First-principles data

aqueous cleavage of the Ga-O bond of Ga(OH)2(H2O)-OGa(OH)2(H2O) (a cluster model of Ga2O3) by oxalic acid, 3 addl. explicit H2O, 1 M etchant, alt. path (not lowest found), ligand association at the metal first by r2SCAN-D4/SMD//B3LYP-D4 (remark: this method missed its lab check; rough, as a constrained structure stands in for a saddle; the metal has fewer neighbors than in many solids, so may react far more easily than its film; the metal may hold too few waters; ωB97M-V's barriers on metals are below measured ones; forms with a further bridge, which can be much lower, were left out) → Gibbs free energy barrier at 25 °C (largest rise from the reactants or any preceding minimum) 57.0 kJ mol⁻¹